Calculated properties

Calculations on a free-standing 2D crystal of NiOCl with LDA yield a work function of 6.10 eV.
With WC, we obtain for a free-standing 2D crystal of VSnSe4 (uniaxial ΔL/L0 = +1% along the in-plane direction orthogonal to a shortest lattice vector) a work function of 5.66 eV.
With r2SCAN, we obtain for a free-standing 2D crystal of MoReSe4 (in the MoReS4 lattice) a work function of 4.32 eV.
With r2SCAN, we obtain for a sheet of Sn2WCrS8 (+3% biaxial strain in its plane) (remark: doubtful) a work function of 4.05 eV.
With PBEsol, we obtain for a free-standing 2D crystal of SrZrTe6 (+1.5% in-plane biaxial strain) (remark: doubtful) a work function of 4.54 eV.
With PBE, we obtain for a free-standing 2D crystal of TiVPbS6 a work function of 5.99 eV.
With PBEsol, we obtain for a free-standing 2D crystal of H2FeO2 (+1% in-plane biaxial strain) a work function of 1.56 eV.
Calculations on a sheet of Nb2GeO2 with WC yield a work function of 5.23 eV.